r²SCAN+rVV10 predicts that the orthorhombic Ag3PS4 (120) surface [Pmn21, no. 31] has a surface energy of 0.37 J/m². r²SCAN+rVV10 gives CuHg2InS4 [I-4] a volume per atom of 23.2 A^3/atom.